Calculated properties

formula; symmetry; theory; E_form [eV per atom]
ScAlGeO5; Pbam; DFT-r2SCAN; -2.9
PaTi30C31; R-3; DFT-r2SCAN; -0.9
La3Bi2Se3; I4/mmm; r2SCAN+rVV10; -1.8
Ni4Cu4Bi3Sb; Fm-3m; r2SCAN+rVV10; 0.0
Hf7Pt8Sn4Sb4; I-4m2; r2SCAN+rVV10; -1.0
Cd3I5; P3m1; r2SCAN+rVV10; -0.7
GeTa2Te4; Pnnm; r2SCAN+rVV10; -0.2
Ca9Sb2Te6; P-31m; r2SCAN+rVV10; -1.6
Li3Mg24Zn8Al3HfO40; P3; DFT-r2SCAN; -2.6
Li3Hg2Zn7In3S15; Cm; DFT-r2SCAN; -0.9
GdCu18In9Ga8O36; P3m1; DFT-r2SCAN; -1.4
KC3ON4H; P21/c; DFT-r2SCAN; -0.5